HSE06 run on monoclinic (P21/c) HfO2 where Gd and Ce occupy 6.25% and 3.12% of the cation sites and compensating vacancies occupy 1.56% of the O sites, unstressed, disorder represented by a single Hf29Gd2CeO63 quasirandom cell (remark: not checked against measurements; 4f levels left out) finished: theoretical VBM–CBM gap (counting any defect levels) = 3.7 eV
TASK run on near-interfacial nitrogen vacancy in the Al2O3/GaN(0001) system, 0.9 Å into GaN from interface 2, N-face GaN (000-1) / Al2O3, mixed 1 Al, 3 Ga coordination (remark: one site in one model; one charge is only metastable; the same calculation in HSE06 missed its lab check) finished: (0/-1) charge transition level above the VBM of GaN = 3.54 eV
r2SCAN run on β-Si3N4, osmium replacing silicon, μ_tot(q = -4) = 2 μB, μ_tot(q = -5) = 1 μB, q = -4 in a metastable atomic configuration (remark: one charge is never the lowest (negative U); an unsure charge correction) finished: mass-weighted displacement ΔQ between charge states -4 and -5 = 1.50 amu^½ Å, maximum atomic displacement between charge states -4 and -5 = 0.09 angstrom
r2SCAN run on a-InGaZnO4 at a low density of 5.24 g/cm³, O atom (bonded to 1 In, 1 Ga and 1 Zn; 2.37 Å from the defect) at interstitial H (charge -1; as a hydroxyl; nearest metals Zn at 2.5 Å, In at 2.7 Å, In at 2.7 Å, Zn at 3.1 Å and In at 3.3 Å) (remark: not checked against measurements; a learned potential made the glass; it may ionize in a larger cell; metals trap two of the electrons, and in HSE06 such forms are almost never as stable as charge +1; includes a lasting rearrangement of the glass; without the cell's charged background, about 0.2 eV higher per unit of positive charge; with the core hole its sign may differ) finished: O 1s binding energy shift without final-state effects, relative to the O average in the defect-free film = -0.53 eV, initial-state O 1s core-level binding energy shift relative to the same atom in the defect-free structure = -0.15 eV
r²SCAN on r²SCAN+rVV10 geometries run on bare amorphous Al2O3, Cl atom (bonded to Al of the surface) of reacted TiCl4 (split into Cl3Ti (on Al and O) and Cl (on Al)), coverage 0.90 per nm² (remark: one small patch, and a learned potential made the glass; other products may be lower) finished: Bader charge on Cl in the ground state = -0.81 e, q_Bader(Cl) with the core hole (hole charge included) = -0.01 e, adsorbate Bader electron gain in the core-hole state (overstates charge transfer) = 0.12
PBEsol run on NiSi2, A step (close-packed, with a square microfacet) on the (111) surface, fluorite structure, unreconstructed, terrace ending in a whole Si-Ni-Si layer, one layer high, from the vicinal (112) surface with terraces 8.8 Å wide, second lowest-energy edge termination in PBEsol at midway chemical potentials, whose least coordinated atom is Si with 5 neighbours, with 1 more Si atom per period than the crystal and its terraces would have, for the Si atom with 6 neighbours within 2.80 Å finished: z − z_bulk (z along the outward normal of the vicinal surface) = -0.08 angstrom, average relative bond-length change Δd/d_bulk = -1.7 %
r²SCAN+rVV10//rev-vdW-DF2 run on splitting of surface-bound NH into hydrogen and nitrogen adatoms on the (111) face of rhodium precovered with 4.0 carbon atoms per square nanometer, simulation cell of 1.01 nm² in the surface plane (remark: the same calculation in rev-vdW-DF2 missed its lab check on clean surfaces' barriers; the layer rearranges into a higher form than its reference, and a lower one may exist; the slab's lower magnetic state isn't used) finished: transition-state energy relative to the adsorbed reactant = 1.23 eV
r²SCAN+rVV10 run on amorphous SiO2 with 4.1×10¹⁴ OH/cm², reaction [C4H10O3P]* + Ru(tmm)(CO)3 → [C4H10O3P]Ru(tmm)(CO)2* + CO (Ru(tmm)(CO)3 = tricarbonyl(trimethylenemethane)ruthenium) at a full inhibitor layer of butylphosphonic acid (bound by BuPO3H2 + OH* → PC4H10O3* + H2O; 3.4 per nm²), less one molecule per cell,, lateral cell area: 1.45 nm² (remark: an unconfirmed saddle; one patch of a glass that a learned potential made; the slab has a lower form) finished: transition-state Ru–O distance (reacting atoms) = 2.71 angstrom, transition-state Ru–C distance (reacting atoms) = 2.69 angstrom
PBEsol run on a-HfO2 surface at a coverage of 6.7 OH/nm², band of the O-H stretch of OH bonded to two Hf (the highest in wavenumber of 3 such; one mode per cell), lateral cell size 1.2 nm² (remark: one small patch, and a learned potential made the glass) finished: bond length averaged over the stretching bonds = 0.969 angstrom
scalar-relativistic CCSD(T) run on silver–lead neutral-atom pair in isolation, lowest state found, impact parameter b = 0, vs. Ecm (remark: not checked against measurements; lacks spin-orbit coupling, which matters here) finished: distance of closest approach at 1 eV = 2.090 angstrom, distance of closest approach at 3 eV = 1.978 angstrom, distance of closest approach at 10 eV = 1.780 angstrom, distance of closest approach at 30 eV = 1.551 angstrom, distance of closest approach at 100 eV = 1.279 angstrom
r²SCAN+rVV10 run on PH3 adsorbate on a clean bixbyite Y2O3(111) slab, coverage 0.52 × 10¹⁴ cm⁻², molecular state finished: shortest interfacial P-Y bond, adsorbate P to substrate Y = 3.08 angstrom, largest P-H bond length change, adsorbed minus free molecule = -0.011 angstrom
HSE06 on r²SCAN+rVV10 geometries run on layered hexagonal (held flat) GaN with In on 41.7% of the cation sites, stress-free, one quasi-random Ga28In20N48 cell (remark: not checked against measurements) finished: highest occupied level relative to that of the wurtzite phase, aligned at the anions = 0.09 eV, CBM offset from the wurtzite phase with alignment at the anions = 0.00 eV
transition-state theory on r²SCAN+rVV10 run on amorphous Si2N2O slab bearing NH2 (1.7 nm⁻²), OH (3.4 nm⁻²) and NH (3.4 nm⁻²), reaction O-H* + PH2(tBu) → O-PH(tBu)* + H2 (PH2(tBu) = (tert-butyl)phosphine), A = 1.18 nm², P = 10 Pa (remark: this method missed its lab check on sticking probabilities; its edge-sharing tetrahedra may be unusually reactive; one patch of a glass that a learned potential made; the slab has a lower form; with estimated vibrations) finished: log10 of the prefactor of the reaction from the adsorbed state in s⁻¹ at 250 °C = 11.5, log10 of the rate constant from the adsorbed state in s⁻¹ at 250 °C = -12.1
LAK with a full core hole on r²SCAN geometries run on amorphous Ga2O3, mean spectrum of 32 random O atoms, defect-free, 1 eV broadening, energy scale calibrated to ZnO's measured peak (remark: such values missed their lab check; a learned potential made the glass) finished: E_onset (O K-edge, σ = 0.25 Mb) = 532.80 eV, center of gravity of the O K-edge absorption from 528 to 548 eV = 538.93 eV, O K-edge XAS peak position (only peak) = 534.5 eV
PBEsol ΔSCF on r²SCAN+rVV10 geometries run on Mo(110)-(2×1)-O (θ = 1/2, 3-fold hollow sites), Al atom (bonded to 3 C, and to O of the surface) of intact adsorbed AlMe3, coverage = 0.89/nm2 (remark: its lab check passed, but had no case like this; its calibration, in a metal, may not carry over; at best metastable, as a reacted form is lower) finished: binding energy of the Al 2p3/2 photoemission line (zero at the Fermi level, calibrated using one measured line) = 72.74 eV
r²SCAN on HSE06 geometries run on AlN, nitrogen self-interstitial, charge +1, spin 1, about Cs symmetry, nucleus: Al with 4 N at 1.85 to 1.92 Å, 1.92 Å from the atom with the most spin finished: ²⁷Al nuclear quadrupole coupling constant (NQCC) = 14.2 MHz, site spin magnetisation (Voronoi-cell integration) = 0.034 electrons